Calculated properties

compound & symmetry & functional & result \\
\hline
Er$_2$S$_3$ (dierbium trisulfide) & No. 62 & DFT-r2SCAN & one-dimensional rms displacement of Er atoms at 0 K 0.033 angstrom; one-dimensional rms displacement of S atoms at 0 K 0.049 angstrom \\
NiVB$_2$O$_6$ & No. 2 & r2SCAN+U & one-dimensional rms displacement of Ni atoms at 0 K 0.039 angstrom; one-dimensional rms displacement of V atoms at 0 K 0.036 angstrom; one-dimensional rms displacement of B atoms at 0 K 0.051 angstrom; one-dimensional rms displacement of O atoms at 0 K 0.051 angstrom \\
UB$_4$O$_8$ & No. 15 & r2SCAN+U & one-dimensional rms displacement of U atoms at 0 K 0.026 angstrom; one-dimensional rms displacement of B atoms at 0 K 0.048 angstrom; one-dimensional rms displacement of O atoms at 0 K 0.049 angstrom \\
KEr(SO4)2 & P21/c & DFT-r2SCAN & one-dimensional rms displacement of K atoms at 0 K 0.067 angstrom; one-dimensional rms displacement of Er atoms at 0 K 0.032 angstrom; one-dimensional rms displacement of S atoms at 0 K 0.041 angstrom; one-dimensional rms displacement of O atoms at 0 K 0.062 angstrom \\
RhFeCa$_3$O$_6$ & No. 167 & r2SCAN+U & one-dimensional rms displacement of Ca atoms at 0 K 0.047 angstrom; one-dimensional rms displacement of Fe atoms at 0 K 0.039 angstrom; one-dimensional rms displacement of Rh atoms at 0 K 0.029 angstrom; one-dimensional rms displacement of O atoms at 0 K 0.058 angstrom \\
PuB$_6$ (plutonium hexaboride) & No. 221 & DFT-r2SCAN & one-dimensional rms displacement of Pu atoms at 0 K 0.032 angstrom; one-dimensional rms displacement of B atoms at 0 K 0.053 angstrom \\
BaMn2O4(O2)2 & Fddd & DFT-r2SCAN & one-dimensional rms displacement of Ba atoms at 0 K 0.041 angstrom; one-dimensional rms displacement of Mn atoms at 0 K 0.041 angstrom; one-dimensional rms displacement of O atoms at 0 K 0.062 angstrom \\
Dy2TiO5 & Pnma & DFT-r2SCAN & one-dimensional rms displacement of Dy atoms at 0 K 0.030 angstrom; one-dimensional rms displacement of Ti atoms at 0 K 0.036 angstrom; one-dimensional rms displacement of O atoms at 0 K 0.055 angstrom \\
orthorhombic lithium titanium oxyphosphate & - & DFT-r2SCAN & one-dimensional rms displacement of Li atoms at 0 K 0.094 angstrom; one-dimensional rms displacement of Ti atoms at 0 K 0.038 angstrom; one-dimensional rms displacement of P atoms at 0 K 0.038 angstrom; one-dimensional rms displacement of O atoms at 0 K 0.057 angstrom \\
V$_4$Ba$_3$O$_{13}$ & No. 15 & DFT-r2SCAN & one-dimensional rms displacement of Ba atoms at 0 K 0.041 angstrom; one-dimensional rms displacement of V atoms at 0 K 0.044 angstrom; one-dimensional rms displacement of O atoms at 0 K 0.070 angstrom \\
MnBa$_3$Sb$_2$O$_9$ & No. 164 & r2SCAN+U & one-dimensional rms displacement of Ba atoms at 0 K 0.035 angstrom; one-dimensional rms displacement of Mn atoms at 0 K 0.041 angstrom; one-dimensional rms displacement of Sb atoms at 0 K 0.028 angstrom; one-dimensional rms displacement of O atoms at 0 K 0.061 angstrom \\
NdAlO3 & R-3c & DFT-r2SCAN & one-dimensional rms displacement of Nd atoms at 0 K 0.031 angstrom; one-dimensional rms displacement of Al atoms at 0 K 0.040 angstrom; one-dimensional rms displacement of O atoms at 0 K 0.054 angstrom \\
Pt$_2$Nb & No. 71 & DFT-r2SCAN & one-dimensional rms displacement of Nb atoms at 0 K 0.033 angstrom; one-dimensional rms displacement of Pt atoms at 0 K 0.028 angstrom \\
Na$_4$P$_2$S$_6$ (sodium hexathiohypodiphosphate) & No. 12 & DFT-r2SCAN & one-dimensional rms displacement of Na atoms at 0 K 0.075 angstrom; one-dimensional rms displacement of P atoms at 0 K 0.048 angstrom; one-dimensional rms displacement of S atoms at 0 K 0.059 angstrom \\
TiMn$_3$Ba$_4$O$_{12}$ & No. 166 & r2SCAN+U & one-dimensional rms displacement of Ba atoms at 0 K 0.035 angstrom; one-dimensional rms displacement of Mn atoms at 0 K 0.035 angstrom; one-dimensional rms displacement of Ti atoms at 0 K 0.040 angstrom; one-dimensional rms displacement of O atoms at 0 K 0.056 angstrom \\
Al$_7$Cu$_{16}$Er$_6$ & No. 225 & DFT-r2SCAN & one-dimensional rms displacement of Er atoms at 0 K 0.033 angstrom; one-dimensional rms displacement of Cu atoms at 0 K 0.044 angstrom; one-dimensional rms displacement of Al atoms at 0 K 0.050 angstrom \\
Na (elemental sodium) & No. 229 & DFT-r2SCAN & one-dimensional rms displacement of Na atoms at 0 K 0.100 angstrom \\
CoZnF$_4$ & No. 14 & r2SCAN+U & one-dimensional rms displacement of Zn atoms at 0 K 0.042 angstrom; one-dimensional rms displacement of Co atoms at 0 K 0.041 angstrom; one-dimensional rms displacement of F atoms at 0 K 0.063 angstrom \\
WTeO$_6$ & No. 148 & DFT-r2SCAN & one-dimensional rms displacement of W atoms at 0 K 0.025 angstrom; one-dimensional rms displacement of Te atoms at 0 K 0.027 angstrom; one-dimensional rms displacement of O atoms at 0 K 0.055 angstrom \\
Zr2FePtBi2 & I-42d & DFT-r2SCAN & one-dimensional rms displacement of Zr atoms at 0 K 0.035 angstrom; one-dimensional rms displacement of Fe atoms at 0 K 0.040 angstrom; one-dimensional rms displacement of Pt atoms at 0 K 0.029 angstrom; one-dimensional rms displacement of Bi atoms at 0 K 0.029 angstrom \\
Sr4TeS3 & R-3m & r2SCAN+rVV10 & one-dimensional rms displacement of Sr atoms at 0 K 0.043 angstrom; one-dimensional rms displacement of Te atoms at 0 K 0.039 angstrom; one-dimensional rms displacement of S atoms at 0 K 0.054 angstrom \\
ReLi$_5$N$_4$ & No. 59 & DFT-r2SCAN & one-dimensional rms displacement of Li atoms at 0 K 0.082 angstrom; one-dimensional rms displacement of Re atoms at 0 K 0.028 angstrom; one-dimensional rms displacement of N atoms at 0 K 0.056 angstrom \\
NpSc$_2$K$_2$S$_6$ & No. 12 & r2SCAN+rVV10 & one-dimensional rms displacement of K atoms at 0 K 0.063 angstrom; one-dimensional rms displacement of Sc atoms at 0 K 0.047 angstrom; one-dimensional rms displacement of Np atoms at 0 K 0.031 angstrom; one-dimensional rms displacement of S atoms at 0 K 0.052 angstrom \\
TlFeSe2 & C2/m & r2SCAN+rVV10 & one-dimensional rms displacement of Tl atoms at 0 K 0.052 angstrom; one-dimensional rms displacement of Fe atoms at 0 K 0.047 angstrom; one-dimensional rms displacement of Se atoms at 0 K 0.050 angstrom \\